First-principles data

At the DFT-r2SCAN level, Ga3Zn2Li2P5 (space group I-4m2) shows an electronic permittivity by r2SCAN of 9.57.
At the DFT-r2SCAN level, As2S3 (space group P21) shows an electronic permittivity by r2SCAN of 6.25. In the lab, As2S3 (P21/c) shows an electronic permittivity of 7.5.
According to DFT-r2SCAN, Cr2TlRbO8 (space group C2/m) has an electronic permittivity by r2SCAN of 3.57.
According to DFT-r2SCAN, Nb2NClF6 (space group Pma2) has an electronic permittivity by r2SCAN of 3.42.
According to DFT-r2SCAN, cubic perovskite CaKCl3 has an electronic permittivity by r2SCAN of 2.43.
According to DFT-r2SCAN, MoTaCsO6 (space group Cc) has an electronic permittivity by r2SCAN of 4.56.
According to DFT-r2SCAN, ThLi2As2 (space group P-3m1) has an electronic permittivity by r2SCAN of 10.23.
According to DFT-r2SCAN, CaZnS4C4N4 (space group C2) has an electronic permittivity by r2SCAN of 3.19.
According to DFT-r2SCAN, TaCaO2N (space group Cmc21) has an electronic permittivity by r2SCAN of 5.69.
According to DFT-r2SCAN, rocksalt PbTe has an electronic permittivity by r2SCAN of 23.45. Experimentally, it has an electronic permittivity of 32.6 (rock-salt).
According to DFT-r2SCAN, KBrCl2 (space group Pbca) has an electronic permittivity by r2SCAN of 3.08.
At the DFT-r2SCAN level, MgCd4Se5 (space group I-4) shows an electronic permittivity by r2SCAN of 5.88.
At the DFT-r2SCAN level, O3-RhNaO2 shows an electronic permittivity by r2SCAN of 5.84.
At the DFT-r2SCAN level, TlPbOF (space group Pmc21) shows an electronic permittivity by r2SCAN of 5.36.
At the DFT-r2SCAN level, KRhO2 (space group R-3m) shows an electronic permittivity by r2SCAN of 5.87.
At the DFT-r2SCAN level, Ge3F8 (space group C2/m) shows an electronic permittivity by r2SCAN of 2.55.
According to DFT-r2SCAN, PdK3H3 (space group P4/mbm) has an electronic permittivity by r2SCAN of 3.68.
At the DFT-r2SCAN level, AlSbSe3 (space group Cmc21) shows an electronic permittivity by r2SCAN of 8.32.
At the DFT-r2SCAN level, Zn4Hg3Ca4F18 (space group P-1) shows an electronic permittivity by r2SCAN of 2.95.
At the DFT-r2SCAN level, cubic BaSnO3 (space group Pm-3m) shows an electronic permittivity by r2SCAN of 4.35. As measured, it has an electronic permittivity of 3.3 (single crystal, 298 K, flux-grown).
At the DFT-r2SCAN level, PbCa3O4 (space group Pm-3m) shows an electronic permittivity by r2SCAN of 5.75.
At the DFT-r2SCAN level, KAsSe2 (space group P-1) shows an electronic permittivity by r2SCAN of 6.29.
According to DFT-r2SCAN, Ag4SeS (space group Amm2) has an electronic permittivity by r2SCAN of 7.68.
At the DFT-r2SCAN level, AlInAg2Te4 (space group I-4) shows an electronic permittivity by r2SCAN of 8.55.
According to DFT-r2SCAN, LiAlSi2O6 (space group C2/c) has an electronic permittivity by r2SCAN of 2.76.
According to DFT-r2SCAN, Cu3Ga3SiSe8 (space group P-4) has an electronic permittivity by r2SCAN of 8.33.
According to DFT-r2SCAN, La2OC2N4 (space group C2/c) has an electronic permittivity by r2SCAN of 4.33.
According to DFT-r2SCAN, CdCN2 (space group R-3m) has an electronic permittivity by r2SCAN of 4.16.
At the DFT-r2SCAN level, ZnSe shows an electronic permittivity by r2SCAN of 6.43. As measured, it has an electronic permittivity of 5.9 (cubic).
At the DFT-r2SCAN level, NH4GeI3 (space group R3m) shows an electronic permittivity by r2SCAN of 7.30.
According to DFT-r2SCAN, Sr2AsBr (space group R-3m) has an electronic permittivity by r2SCAN of 5.07.
According to DFT-r2SCAN, MgNa2F4 (space group I4/mmm) has an electronic permittivity by r2SCAN of 1.82.